{"formula": "La₅Ru₂", "sg": "C2/c", "case": "crystal structure from r²SCAN, cell edges b, c, a in order of increasing length", "xc": "PBEsol + Boltzmann transport with a constant mean free path", "remark": "the same calculation in r2SCAN missed its lab check", "orientationally averaged weak-field ordinary Hall coefficient at 295 K [×10⁻¹⁰ m³/C]": -1.42}
{"formula": "Ta₂Be₁₇", "sg": "R3̄m", "case": "geometry optimized at the r²SCAN level", "xc": "r2SCAN + Boltzmann transport with a constant relaxation time", "remark": "this method missed its lab check on Hall coefficients for a constant mean free path", "ordinary R_H at 295 K (H ∥ a, low-field limit, negative if electron-like) [×10⁻¹⁰ m³/C]": 4.93, "ordinary part of the weak-field Hall coefficient at 295 K for H//c (R_H < 0 if electron-like) [×10⁻¹⁰ m³/C]": 0.925, "orientationally averaged weak-field ordinary Hall coefficient at 295 K [×10⁻¹⁰ m³/C]": 3.60}
{"formula": "C14 WBe2", "sg": "P63/mmc", "case": "r2SCAN structure", "xc": "LAK + Boltzmann transport with a constant mean free path", "remark": "the same calculation in r2SCAN missed its lab check; the mean Hall coefficient's sign depends on the scattering that is assumed", "ordinary R_H at 295 K (H ∥ a, low-field limit, negative if electron-like) [×10⁻¹⁰ m³/C]": 5.59, "ordinary part of the weak-field Hall coefficient at 295 K for H//c (R_H < 0 if electron-like) [×10⁻¹⁰ m³/C]": 6.18, "orientationally averaged weak-field ordinary Hall coefficient at 295 K [×10⁻¹⁰ m³/C]": 5.79}
{"formula": "Nb₅Ga₁₃", "sg": "Cmmm", "case": "r2SCAN cell and atomic positions, with b > a > c", "xc": "HSE06 + Boltzmann transport with a constant relaxation time", "remark": "the same calculation in r2SCAN missed its lab check on Hall coefficients for a constant mean free path; so anisotropic that a polycrystal's value can lie far from the mean", "ordinary R_H at 295 K (H ∥ a, low-field limit, negative if electron-like) [×10⁻¹⁰ m³/C]": 3.63, "295 K ordinary Hall coeff. (low field, B along b, − for electrons, + for holes) [×10⁻¹⁰ m³/C]": 8.11, "ordinary part of the weak-field Hall coefficient at 295 K for H//c (R_H < 0 if electron-like) [×10⁻¹⁰ m³/C]": 4.37, "orientationally averaged weak-field ordinary Hall coefficient at 295 K [×10⁻¹⁰ m³/C]": 5.37}
{"formula": "Mg5In2", "sg": "Ibam", "case": "r2SCAN structure, axes c < a < b", "xc": "LAK + Boltzmann transport with a constant relaxation time", "remark": "the same calculation in r2SCAN missed its lab check on Hall coefficients for a constant mean free path", "ordinary R_H at 295 K (H ∥ a, low-field limit, negative if electron-like) [×10⁻¹⁰ m³/C]": -0.922, "295 K ordinary Hall coeff. (low field, B along b, − for electrons, + for holes) [×10⁻¹⁰ m³/C]": -1.55, "ordinary part of the weak-field Hall coefficient at 295 K for H//c (R_H < 0 if electron-like) [×10⁻¹⁰ m³/C]": 0.249, "orientationally averaged weak-field ordinary Hall coefficient at 295 K [×10⁻¹⁰ m³/C]": -0.740}
{"formula": "SrPd₂P₂", "sg": "I4/mmm", "case": "geometry optimized at the r²SCAN level", "xc": "LAK + Boltzmann transport with a constant mean free path", "remark": "the same calculation in r2SCAN missed its lab check; the mean Hall coefficient's sign depends on the scattering that is assumed", "ordinary R_H at 295 K (H ∥ a, low-field limit, negative if electron-like) [×10⁻¹⁰ m³/C]": 0.199, "ordinary part of the weak-field Hall coefficient at 295 K for H//c (R_H < 0 if electron-like) [×10⁻¹⁰ m³/C]": 0.243, "orientationally averaged weak-field ordinary Hall coefficient at 295 K [×10⁻¹⁰ m³/C]": 0.213}
{"formula": "L12 Ni₃Sn", "case": "geometry optimized at the r²SCAN level", "xc": "LAK + Boltzmann transport with a constant relaxation time", "remark": "the same calculation in r2SCAN missed its lab check on Hall coefficients for a constant mean free path; the mean Hall coefficient's sign depends on the scattering that is assumed", "ordinary R_H (295 K, B → 0) [×10⁻¹⁰ m³/C]": -10.8}
{"formula": "AuCd₃", "sg": "P6₃cm", "case": "geometry optimized at the r²SCAN level", "xc": "r2SCAN + Boltzmann transport with a constant mean free path", "remark": "this method missed its lab check; the bands' parts of the mean Hall coefficient nearly cancel, so unequal scattering could change even its sign", "ordinary R_H at 295 K (H ∥ a, low-field limit, negative if electron-like) [×10⁻¹⁰ m³/C]": 3.09, "ordinary part of the weak-field Hall coefficient at 295 K for H//c (R_H < 0 if electron-like) [×10⁻¹⁰ m³/C]": -2.07, "orientationally averaged weak-field ordinary Hall coefficient at 295 K [×10⁻¹⁰ m³/C]": 1.37}
{"formula": "cubic YSn₃", "case": "geometry optimized at the r²SCAN level", "xc": "r2SCAN + Boltzmann transport with a constant relaxation time", "remark": "this method missed its lab check on Hall coefficients for a constant mean free path; the mean Hall coefficient's sign depends on the scattering that is assumed", "ordinary R_H (295 K, B → 0) [×10⁻¹⁰ m³/C]": -0.320}
{"formula": "LaPd₂Ga", "sg": "Pnma", "case": "r2SCAN-relaxed structure, c < b < a", "xc": "r2SCAN + Boltzmann transport with a constant relaxation time", "remark": "this method missed its lab check on Hall coefficients for a constant mean free path; a component's sign depends on the scattering that is assumed", "ordinary R_H at 295 K (H ∥ a, low-field limit, negative if electron-like) [×10⁻¹⁰ m³/C]": 6.17, "295 K ordinary Hall coeff. (low field, B along b, − for electrons, + for holes) [×10⁻¹⁰ m³/C]": 1.41, "ordinary part of the weak-field Hall coefficient at 295 K for H//c (R_H < 0 if electron-like) [×10⁻¹⁰ m³/C]": 5.03, "orientationally averaged weak-field ordinary Hall coefficient at 295 K [×10⁻¹⁰ m³/C]": 4.20}
{"formula": "LuAuAl", "sg": "P6̄2m", "case": "geometry optimized at the r²SCAN level", "xc": "r2SCAN with spin–orbit coupling + Boltzmann transport with a constant mean free path", "remark": "the same calculation in r2SCAN missed its lab check; so anisotropic that a polycrystal's value can lie far from the mean", "ordinary R_H at 295 K (H ∥ a, low-field limit, negative if electron-like) [×10⁻¹⁰ m³/C]": 1.24, "ordinary part of the weak-field Hall coefficient at 295 K for H//c (R_H < 0 if electron-like) [×10⁻¹⁰ m³/C]": 10.6, "orientationally averaged weak-field ordinary Hall coefficient at 295 K [×10⁻¹⁰ m³/C]": 4.35}
{"formula": "ruthenium", "xc": "r2SCAN + Boltzmann transport with electron-phonon scattering", "remark": "this method missed its lab check on Hall coefficients for a constant mean free path", "ordinary R_H at 295 K (H ∥ a, low-field limit, negative if electron-like) [×10⁻¹⁰ m³/C]": 1.86, "ordinary part of the weak-field Hall coefficient at 295 K for H//c (R_H < 0 if electron-like) [×10⁻¹⁰ m³/C]": 1.93, "orientationally averaged weak-field ordinary Hall coefficient at 295 K [×10⁻¹⁰ m³/C]": 1.88, "phonon-limited μ_H at 295 K (from directional averages) [cm2/V·s]": 30}
{"formula": "LuNi", "sg": "Pnma", "case": "crystal structure from r²SCAN, cell edges b, c, a in order of increasing length", "xc": "PBEsol + Boltzmann transport with a constant mean free path", "remark": "the same calculation in r2SCAN missed its lab check; a component's sign depends on the scattering that is assumed; so anisotropic that a polycrystal's value can lie far from the mean", "ordinary R_H at 295 K (H ∥ a, low-field limit, negative if electron-like) [×10⁻¹⁰ m³/C]": -0.324, "295 K ordinary Hall coeff. (low field, B along b, − for electrons, + for holes) [×10⁻¹⁰ m³/C]": 0.280, "ordinary part of the weak-field Hall coefficient at 295 K for H//c (R_H < 0 if electron-like) [×10⁻¹⁰ m³/C]": 1.38, "orientationally averaged weak-field ordinary Hall coefficient at 295 K [×10⁻¹⁰ m³/C]": 0.444}
{"formula": "rammelsbergite (nickel diarsenide)", "sg": "Pnnm", "case": "r2SCAN cell and atomic positions, with b > a > c", "xc": "r2SCAN with spin–orbit coupling + Boltzmann transport with a constant mean free path", "remark": "the same calculation in r2SCAN missed its lab check; the mean Hall coefficient's sign depends on the scattering that is assumed", "ordinary R_H at 295 K (H ∥ a, low-field limit, negative if electron-like) [×10⁻¹⁰ m³/C]": -0.946, "295 K ordinary Hall coeff. (low field, B along b, − for electrons, + for holes) [×10⁻¹⁰ m³/C]": -0.939, "ordinary part of the weak-field Hall coefficient at 295 K for H//c (R_H < 0 if electron-like) [×10⁻¹⁰ m³/C]": -5.08, "orientationally averaged weak-field ordinary Hall coefficient at 295 K [×10⁻¹⁰ m³/C]": -2.32}
{"formula": "NaAuGe", "sg": "Imm2", "case": "r2SCAN-optimized geometry with lattice parameters a < b < c", "xc": "PBEsol + Boltzmann transport with a constant relaxation time", "remark": "the same calculation in r2SCAN missed its lab check on Hall coefficients for a constant mean free path; so anisotropic that a polycrystal's value can lie far from the mean", "ordinary R_H at 295 K (H ∥ a, low-field limit, negative if electron-like) [×10⁻¹⁰ m³/C]": 3.93, "295 K ordinary Hall coeff. (low field, B along b, − for electrons, + for holes) [×10⁻¹⁰ m³/C]": 1.28, "ordinary part of the weak-field Hall coefficient at 295 K for H//c (R_H < 0 if electron-like) [×10⁻¹⁰ m³/C]": 4.35, "orientationally averaged weak-field ordinary Hall coefficient at 295 K [×10⁻¹⁰ m³/C]": 3.19}
{"formula": "BaPd₄B", "sg": "Pnma", "case": "crystal structure from r2SCAN, cell edges b, a, c in order of increasing length", "xc": "LAK + Boltzmann transport with a constant relaxation time", "remark": "the same calculation in r2SCAN missed its lab check on Hall coefficients for a constant mean free path; the mean Hall coefficient's sign depends on the scattering that is assumed; so anisotropic that a polycrystal's value can lie far from the mean", "ordinary R_H at 295 K (H ∥ a, low-field limit, negative if electron-like) [×10⁻¹⁰ m³/C]": 12.0, "295 K ordinary Hall coeff. (low field, B along b, − for electrons, + for holes) [×10⁻¹⁰ m³/C]": -5.00, "ordinary part of the weak-field Hall coefficient at 295 K for H//c (R_H < 0 if electron-like) [×10⁻¹⁰ m³/C]": -8.02, "orientationally averaged weak-field ordinary Hall coefficient at 295 K [×10⁻¹⁰ m³/C]": -0.353}
{"formula": "La₃Ni₄Ga₂", "sg": "C2/m", "case": "crystal structure from r²SCAN, cell edges b, c, a in order of increasing length", "xc": "LAK + Boltzmann transport with a constant mean free path", "remark": "the same calculation in r2SCAN missed its lab check", "orientationally averaged weak-field ordinary Hall coefficient at 295 K [×10⁻¹⁰ m³/C]": 1.93}
{"formula": "BaGaGe", "sg": "P6₃/mmc", "case": "geometry optimized at the r²SCAN level", "xc": "r2SCAN + Boltzmann transport with a constant mean free path", "remark": "this method missed its lab check; a component's sign depends on the scattering that is assumed", "ordinary R_H at 295 K (H ∥ a, low-field limit, negative if electron-like) [×10⁻¹⁰ m³/C]": -1.10, "ordinary part of the weak-field Hall coefficient at 295 K for H//c (R_H < 0 if electron-like) [×10⁻¹⁰ m³/C]": -7.37, "orientationally averaged weak-field ordinary Hall coefficient at 295 K [×10⁻¹⁰ m³/C]": -3.19}
{"formula": "SrIrP", "sg": "P2₁3", "case": "geometry optimized at the r²SCAN level", "xc": "LAK + Boltzmann transport with a constant relaxation time", "remark": "the same calculation in r2SCAN missed its lab check on Hall coefficients for a constant mean free path", "ordinary R_H (295 K, B → 0) [×10⁻¹⁰ m³/C]": 11.9}
{"formula": "YPtP", "sg": "P6̄m2", "case": "geometry optimized at the r²SCAN level", "xc": "r2SCAN + Boltzmann transport with a constant mean free path", "remark": "this method missed its lab check; a component's sign depends on the scattering that is assumed", "ordinary R_H at 295 K (H ∥ a, low-field limit, negative if electron-like) [×10⁻¹⁰ m³/C]": -1.03, "ordinary part of the weak-field Hall coefficient at 295 K for H//c (R_H < 0 if electron-like) [×10⁻¹⁰ m³/C]": 11.4, "orientationally averaged weak-field ordinary Hall coefficient at 295 K [×10⁻¹⁰ m³/C]": 3.12}
{"formula": "Ca₂Hg", "sg": "Pnma", "case": "crystal structure from r2SCAN, cell edges b, a, c in order of increasing length", "xc": "PBEsol + Boltzmann transport with a constant mean free path", "remark": "the same calculation in r2SCAN missed its lab check; so anisotropic that a polycrystal's value can lie far from the mean", "ordinary R_H at 295 K (H ∥ a, low-field limit, negative if electron-like) [×10⁻¹⁰ m³/C]": -7.12, "295 K ordinary Hall coeff. (low field, B along b, − for electrons, + for holes) [×10⁻¹⁰ m³/C]": -11.0, "ordinary part of the weak-field Hall coefficient at 295 K for H//c (R_H < 0 if electron-like) [×10⁻¹⁰ m³/C]": -6.46, "orientationally averaged weak-field ordinary Hall coefficient at 295 K [×10⁻¹⁰ m³/C]": -8.19}
{"formula": "rock-salt LaSb", "sg": "Fm-3m", "case": "r2SCAN structure", "xc": "PBEsol + Boltzmann transport with a constant mean free path", "remark": "the same calculation in r2SCAN missed its lab check; without dispersion, so weakly bound layers or chains may lie too far apart", "ordinary R_H (295 K, B → 0) [×10⁻¹⁰ m³/C]": -26.6}
{"formula": "MgCu₂", "sg": "Fd3̄m", "case": "geometry optimized at the r²SCAN level", "xc": "LAK + Boltzmann transport with a constant relaxation time", "remark": "the same calculation in r2SCAN missed its lab check on Hall coefficients for a constant mean free path", "ordinary R_H (295 K, B → 0) [×10⁻¹⁰ m³/C]": -1.17}
{"formula": "LuPd₃", "sg": "Pm3̄m", "case": "geometry optimized at the r²SCAN level", "xc": "r2SCAN with spin–orbit coupling + Boltzmann transport with a constant relaxation time", "remark": "the same calculation in r2SCAN missed its lab check on Hall coefficients for a constant mean free path", "ordinary R_H (295 K, B → 0) [×10⁻¹⁰ m³/C]": 1.32}